Simulation summary

r2SCAN+D3 run on amorphous Te₅₄.₉As₂₇Se₁₂.₁Sb₆ (remark: a learned potential made the glass) finished: formation energy = 0.0665 eV/atom
r2SCAN+D3 run on amorphous As37Si20Se43 (remark: a learned potential made the glass) finished: formation energy = -0.148 eV/atom
r2SCAN+D3 run on amorphous Se₇₃Sb₁₅Ge₁₂ (remark: a learned potential made the glass) finished: formation energy = -0.113 eV/atom
r2SCAN+D3 run on amorphous Se₄₂.₉S₃₅.₁Ga₁₃Ge₉ (remark: a learned potential made the glass) finished: formation energy = -0.207 eV/atom
r2SCAN+D3 run on amorphous Se₄₅As₄₀S₁₅ (remark: a learned potential made the glass) finished: formation energy = -0.0353 eV/atom
r2SCAN run on amorphous Al₂O₃-SiO₂-La₂O₃ (molar ratio 39.4:42.5:18.1) (remark: a learned potential made the glass) finished: formation energy = -3.233 eV/atom
r2SCAN+D3 run on amorphous Se₅₆.₃Ge₃₃S₁₀.₇ (remark: a learned potential made the glass) finished: formation energy = -0.199 eV/atom
r2SCAN+D3 run on amorphous Ge₃₇Se₃₁Te₁₉Si₁₃ (remark: a learned potential made the glass) finished: formation energy = -0.0849 eV/atom
r2SCAN run on amorphous SiO₂-SrO-MgO (molar ratio 39:39:22) (remark: a learned potential made the glass) finished: formation energy = -3.103 eV/atom
r2SCAN+D3 run on amorphous Se₆₇Ge₃₃ (remark: a learned potential made the glass) finished: formation energy = -0.178 eV/atom
r2SCAN run on amorphous SiO₂-Al₂O₃ (molar ratio 85.1:14.9) (remark: a learned potential made the glass) finished: formation energy = -2.927 eV/atom
r2SCAN+D3 run on amorphous As₄₈Se₄₆Ge₆ (remark: a learned potential made the glass) finished: formation energy = -0.0194 eV/atom
r2SCAN+D3 run on amorphous Ge21Sb18As10Se51 (remark: a learned potential made the glass) finished: formation energy = -0.122 eV/atom
r2SCAN run on amorphous Si₀.₆₄Y₀.₂₈Ti₀.₀₈O₁.₄₂N₀.₂₉ (remark: a learned potential made the glass) finished: formation energy = -2.823 eV/atom
r2SCAN+D3 run on amorphous Se₅₈.₅Te₁₉.₅Sb₁₂Si₁₀ (remark: a learned potential made the glass) finished: formation energy = -0.135 eV/atom
r2SCAN run on amorphous SiO₁.₀₈N₀.₆₁ (remark: a learned potential made the glass) finished: formation energy = -2.13 eV/atom